First-principles data

## Nb₂RuPt [No. 123]
r2SCAN+rVV10 results
remark: doubtful
average DOS within approximately ±0.2 eV of the Fermi level: 0.755 states/eV per atom

## NbWMo [No. 42], ε_biax = +3.6% in the (001) plane, all other strains zero
optB88-vdW results
average DOS within approximately ±0.2 eV of the Fermi level: 0.527 states/eV per atom
avg. Fermi velocity vF: 7.491 10⁵ m/s